| crystal | symmetry | case | method | result |
|---|---|---|---|---|
| BiCs3 | Fm-3m | - | HSE06 + spin-orbit coupling | S (undoped, 300 K) -549 μV/K; S (undoped, 600 K) -284 μV/K; S (undoped, 900 K) -210 μV/K |
| Na2SnGe2O8H2 | P-1 | electrons | HSE06 + spin-orbit coupling | thermopower S with 1e+18 carriers/cm³ at 600 K -470 μV/K; thermopower S with 1e+19 carriers/cm³ at 600 K -276 μV/K; thermopower S with 1e+20 carriers/cm³ at 600 K -107 μV/K |